Compound	Space group	System	Method	Remark	Result
Pt$_{2}$Si	P31m	Ni-on-Pt substitution (11-fold site), on 1 of 18 sublattice sites	HSE12	-	electronic DOS in a window of about ±0.4 eV centered on the Fermi energy 0.127 states/eV per atom
V$_{2}$FeGa	Ama2	-	SOGGA11	-	electronic DOS in a window of about ±0.4 eV centered on the Fermi energy 0.780 states/eV per atom
rutile WO$_{2}$	-	S-on-O substitution, with 25% sulfur	WC	-	electronic DOS in a window of about ±0.4 eV centered on the Fermi energy 0.324 states/eV per atom
TiBiSe$_{2}$	P$\bar{6}$m2	-	GGA-PBEsol	-	electronic DOS in a window of about ±0.4 eV centered on the Fermi energy 0.607 states/eV per atom; spin polarization around the Fermi energy 2.06 %; largest atomic spin magnetic moment 0.183 μB
Ti5FeN6	C2/m	-	GGA-PBEsol	not the ground state	electronic DOS in a window of about ±0.4 eV centered on the Fermi energy 0.427 states/eV per atom; spin polarization around the Fermi energy -6.14 %; largest atomic spin magnetic moment 3.006 μB
hexagonal Ti$_{3}$Sn	-	Pt-on-Sn substitution, with 8.33% platinum	r²SCAN	doubtful: the average over energy may be far from the value at the Fermi level itself, and can even change the other way	electronic DOS in a window of about ±0.4 eV centered on the Fermi energy 1.099 states/eV per atom
Sr$_{2}$Au$_{3}$Ga	Pmm2	-	rev-vdW-DF2	-	electronic DOS in a window of about ±0.4 eV centered on the Fermi energy 0.513 states/eV per atom
Lu$_{5}$Ge$_{3}$O	P6$_{3}$/mcm	-	r²SCAN	-	electronic DOS in a window of about ±0.4 eV centered on the Fermi energy 0.319 states/eV per atom
Co4B3	C2/c	neutral B vacancy (10-fold site), 42-atom cell	r2SCAN+rVV10	-	electronic DOS in a window of about ±0.4 eV centered on the Fermi energy 0.654 states/eV per atom; spin polarization around the Fermi energy -46.15 %; total spin moment m$_{s}$ of the cell 24.3 μB; largest atomic spin magnetic moment 1.325 μB
HfZr$_{2}$PtTe$_{8}$	P3m1	Bi-on-Te substitution (site 3 of 8), on 1 of 32 sublattice sites	optB86b-vdW	doubtful	electronic DOS in a window of about ±0.4 eV centered on the Fermi energy 0.309 states/eV per atom
YSc3Zn8	P3m1	neutral Zn vacancy (site 2 of 4), 36-atom cell	r2SCAN+rVV10	-	electronic DOS in a window of about ±0.4 eV centered on the Fermi energy 0.720 states/eV per atom
Nb5W2Mo5	C2/m	neutral Mo vacancy (next to 2 Mo and 6 Nb), 36-atom cell	optB88-vdW	-	electronic DOS in a window of about ±0.4 eV centered on the Fermi energy 0.708 states/eV per atom
NiSiP$_{2}$	P3m1	Sn-on-Si substitution, with 25% tin	GGA-PBEsol	-	electronic DOS in a window of about ±0.4 eV centered on the Fermi energy 0.370 states/eV per atom
Ti$_{2}$RuAl$_{3}$	P6$_{3}$/mmc	neutral vacancy on the Ti sublattice, supercell of 36 atoms	r2SCAN+SOC	-	electronic DOS in a window of about ±0.4 eV centered on the Fermi energy 0.757 states/eV per atom
Zr$_{6}$PtIn	Pm$\bar{3}$	W-on-Zr substitution, on 1 of 24 sublattice sites	GGA-PBEsol	-	electronic DOS in a window of about ±0.4 eV centered on the Fermi energy 0.947 states/eV per atom
ε-Fe$_{5}$Al$_{8}$	-	-	rMS-RPBEl	-	electronic DOS in a window of about ±0.4 eV centered on the Fermi energy 0.380 states/eV per atom; spin polarization around the Fermi energy -40.05 %; largest atomic spin magnetic moment 1.996 μB
L12 Pt$_{3}$In	Pm$\bar{3}$m	Zn-on-Pt substitution, on 1 of 24 sublattice sites	HSE	-	electronic DOS in a window of about ±0.4 eV centered on the Fermi energy 0.461 states/eV per atom
HfIrGe	Pnma	-	BEEF-vdW	-	electronic DOS in a window of about ±0.4 eV centered on the Fermi energy 0.539 states/eV per atom
Cu$_{2}$HgSnSTe$_{3}$	Cm	-	r2SCAN+SOC	-	electronic DOS in a window of about ±0.4 eV centered on the Fermi energy 0.109 states/eV per atom
RuCo2NiAl4	C2	Ir substituting for Ru, 1 in 4	GGA-PBEsol	-	electronic DOS in a window of about ±0.4 eV centered on the Fermi energy 0.411 states/eV per atom; spin polarization around the Fermi energy -0.67 %; total spin moment m$_{s}$ of the cell 0.120 μB; largest atomic spin magnetic moment 0.160 μB
Cu4TeSe5	Pmmn	neutral Se vacancy (next to 4 Cu), 40-atom cell	LDA	-	electronic DOS in a window of about ±0.4 eV centered on the Fermi energy 0.507 states/eV per atom
ZrTiCu$_{2}$Si$_{4}$	P4mm	neutral Si-on-Cu antisite defect, supercell of 32 atoms	HSE	-	electronic DOS in a window of about ±0.4 eV centered on the Fermi energy 0.198 states/eV per atom
NpH$_{2}$	Fm$\bar{3}$m	Zr-on-Np substitution, on 1 of 8 sublattice sites	LDA	not the ground state	electronic DOS in a window of about ±0.4 eV centered on the Fermi energy 1.477 states/eV per atom; spin polarization around the Fermi energy 78.52 %; total spin moment m$_{s}$ of the cell 26.33 μB; largest atomic spin magnetic moment 2.819 μB
Y$_{2}$Fe$_{2}$Ga	P2/m	-	HSEsol	-	electronic DOS in a window of about ±0.4 eV centered on the Fermi energy 0.491 states/eV per atom